Calculations on ScNiZn$_3$ (Pm$\bar{3}$m) with SCAN yield a density of states within about 0.4 eV of the Fermi energy of 0.513 states/eV per atom.
With r²SCAN+D3(BJ), we obtain for a neutral Ti-on-Mo antisite in WTiMo2S8 (Imm2) (24-atom cell) a density of states within about 0.4 eV of the Fermi energy of 0.469 states/eV per atom.